r²SCAN run on Ni2La7S2 (Imm2, #44) finished: states at Fermi level = 0.59 per eV per atom, unenhanced Sommerfeld coefficient = 15.4 mJ/(mol K²)
r²SCAN run on VRuIr (Cmcm) finished: field gradient's asymmetry (Ru) = 0.26
r²SCAN+rVV10 run on KCl(001) covered by La(111) finished: spacing = 3.51 Å
r²SCAN run on Au2SrS4 (I41/a, #88) finished: field gradient Vzz (Au) = 24.5 ×10²¹ V/m², field gradient's asymmetry (Au) = 0.23
r²SCAN run on Zn2Au2Pd3 (R-3m, #166) finished: field gradient Vzz (Au) = -7.77 ×10²¹ V/m², field gradient's asymmetry (Au) = 0.01, quadrupole coupling size (Au) = 103 MHz, highest NQR line (Au) = 51.4 MHz
HSE06 + spin-orbit coupling run on SnCdCu2Te2S2 (Fmm2, #42) finished: undoped conductivity over relaxation time (a, 300 K) = 4.3e-05 ×10¹⁸ per Ω m s, undoped conductivity over relaxation time (a, 600 K) = 0.023 ×10¹⁸ per Ω m s, undoped conductivity over relaxation time (a, 900 K) = 0.27 ×10¹⁸ per Ω m s, undoped conductivity over relaxation time (b, 300 K) = 2.5e-05 ×10¹⁸ per Ω m s, undoped conductivity over relaxation time (b, 600 K) = 0.013 ×10¹⁸ per Ω m s, undoped conductivity over relaxation time (b, 900 K) = 0.15 ×10¹⁸ per Ω m s
r²SCAN + spin-orbit coupling run on CrV5 (Cmmm, #65) finished: orbital moments (spins along b, Cr) = -0.005 μB
r²SCAN with HSE06 band edges run on PbNa4O4 (P-1, #2), Al-on-Pb substitution, in the growth that favours it most finished: formation energy with Fermi level at valence band top (charge 0) = 0.68 eV
r²SCAN run on GaMgN (P4/nmm, #129) finished: daylight through a 10 nm film = 55 %
HSE06 + spin-orbit coupling run on Sb4Se3 (R-3m, #166), holes in the valence band finished: highest power factor over relaxation time (300 K) = 2.9 ×10¹⁰ W/(m K² s), highest power factor over relaxation time (600 K) = 2.7 ×10¹⁰ W/(m K² s), highest power factor over relaxation time (900 K) = 0.45 ×10¹⁰ W/(m K² s)
r²SCAN+rVV10 run on Tm(OH)2Cl (Pnma), at 300 K finished: lattice thermal conductivity (a) = 2.1 W/(m K)
HSE06 run on monoclinic Ga2O3, Zr–vacancy defect pair (Zr_Ga–Vac_O) (remark: Zr_Ga–v_O(+3) is lower with its parts further apart) finished: net spin moment (charge +3) = 0 μB
r²SCAN shifted to the HSE06 gap run on CuNaS2 (Pnnm, #58) finished: direct absorption at 589 nm = 30 per μm
r²SCAN + spin-orbit coupling run on Ni15Mn2Sr2 (R-3m, #166) finished: magnetic anisotropy constant = 1.73 MJ/m³, magnetic anisotropy energy = 0.16 meV per magnetic atom, magnetic anisotropy field = 5.7 T, magnetic hardness parameter = 1.94, bound on the energy product = 115 kJ/m³
r²SCAN run on amorphous Se-In (12 at.% In, balance Se) finished: static dielectric constant = 10.911
HSE06 + spin-orbit coupling run on IrYGe2 (Immm, #71), holes in the valence band finished: Seebeck coefficient at 300 K (doping 1e+20 per cm³) = -7 μV/K